{"compound": "wurtzite AlN", "space_group": "P63mc", "method": "a fit to the RPA's screening (on r2SCAN's bands)", "reciprocal screening length [Å⁻¹]": 1.39}